Calculated properties

We ran HSE06 on r2SCAN geometries on an O atom (bonded to 1 In and 3 Zn at 1.87 to 2.25 Å) in amorphous oxide with a metal composition of In:Ga:Zn = 3:1:2 (no defects, quench #5) (remark: such values missed their lab check; a learned potential made the glass) and found that its quadrupole coupling C_Q of ¹⁷O is 1.86 MHz.

We ran one-shot HSE06 on r2SCAN+rVV10 orbitals and geometries on a polar o-phase (Pca21) HfO₂ (100) film with 6 layers of metal ions and vacuum on both sides (25 Å² surface cell with 1 O chemisorbed on each side in a peroxide configuration, polar along [001]) (remark: not checked against measurements; the k-mesh can miss a band edge) and found that its electron affinity (from the bulk band edge, mean of both faces) is 2.33 eV.

We ran r2SCAN on an In atom (bonded to 6 O; 3.46 Å from the defect) at interstitial H (charge -1; as H on metal; nearest metals In at 1.8 Å, In at 2.1 Å, In at 3.1 Å, In at 3.5 Å and In at 3.7 Å) in In-Ga-O in the amorphous phase (In:Ga at. ratio 3:1) (remark: not checked against measurements; a learned potential made the glass; usually not the lowest form at this charge; without the cell's charged background, about 0.2 eV higher per unit of positive charge; with the core hole its sign may differ) and found that its initial-state In 1s binding-energy shift (relative to its element's mean in the defect-free film) is 0.35 eV and its initial-state In 1s binding-energy shift (relative to the same atom without the defect) is -0.09 eV.

When Zr(MeCp) adsorbed on Si-terminated ZrSi2(021) (axes c < a < b) is calculated with r2SCAN+rVV10//rev-vdW-DF2 (remark: the same calculation in rev-vdW-DF2 missed its lab check), the formation energy (against Zr(s), CH4(g) and H2(g)) is 3.70 eV.